Computed values

formula	symmetry	theory	remark	result
Ta2NbIr	Fm-3m	DFT-PBEsol	without LO-TO splitting	highest-frequency Γ mode without LO–TO splitting 236 cm⁻¹
Ni3PdSi8	Pm-3m	DFT (LDA)	-	compression modulus 157 GPa